Tl-substituted Si3Ge (P-4m2, 6.25% of Ge atoms replaced, dopant density 7.5×10²⁰ cm⁻³), ordered alloy, neutral dopants in a periodic supercell, undoped r2SCAN lattice parameters, without SOC | LAK on r2SCAN geometries (remark: the same calculation in HSE06 missed its lab check) | computed doping-induced band gap change between the host-like band edges: -0.179 eV
γ-InSe (R3m) with Br on 3.12% of the Se sites (5.3×10²⁰ cm⁻³), bulk layered crystal, periodic array of neutral dopants, site beside 3 In (in its layer's upper half, along z), at the undoped r2SCAN+rVV10 lattice, site symmetry 3m, no spin-orbit coupling | LAK on r2SCAN+rVV10 geometries (remark: the same calculation in HSE06 missed its lab check; another form is close in energy, and other methods may prefer it) | computed doping-induced band gap change between the host-like band edges: -0.019 eV
SiGe (F-43m) with V on 1.56% of the Si sites (3.7×10²⁰ cm⁻³), ordered alloy, periodic array of neutral dopants, at the undoped r2SCAN lattice, no spin-orbit coupling | TASK on r2SCAN geometries (remark: the same calculation in HSE06 missed its lab check) | computed doping-induced band gap change between the host-like band edges: 0.040 eV
β-Ga2O3 (space group C2/m) doped with 6.3×10²⁰ cm⁻³ Bi substituting for 1.67% of the Ga, neutral dopant in a periodic supercell, site coordinated by 6 O, undoped r2SCAN lattice parameters, without SOC | r²SCAN (remark: not checked against measurements; other states lie between the host-like edges) | computed doping-induced band gap change between the host-like band edges: 0.183 eV